{"formula": "Pt2Mo-type VNi2", "case": "+1% uniaxial strain along [001]", "xc": "r2SCAN", "longest distance from Ni to its first shell of neighbours [Å]": 2.553, "mean transverse strain [%]": -0.288}
{"formula": "Nb4Ni", "sg": "Fmmm", "case": "at 12 GPa", "xc": "r2SCAN", "longest distance from Ni to its first shell of neighbours [Å]": 2.850, "change in volume [%]": -5.717}
{"formula": "NbNi3", "sg": "Pmmn", "case": "-1% uniaxial strain along [010]", "xc": "r2SCAN", "longest distance from Ni to its first shell of neighbours [Å]": 2.692, "mean transverse strain [%]": 0.284}
{"formula": "La2Ir2Ni", "sg": "Immm", "case": "+4.5% biaxial strain in the (001) plane", "xc": "r2SCAN", "longest distance from Ni to its first shell of neighbours [Å]": 2.644, "strain normal to the (001) plane [%]": -3.538}